Computed values

| formula | symmetry | theory | remark | energy of mixing from Na3BrI2 and Li3BrI2 in the I4/mmm structure [meV/atom] |
|---|---|---|---|---|
| NaLi5Br2I4 | Cmmm | HSE | doubtful: it includes the strain energy of another functional's geometry | 4.140 |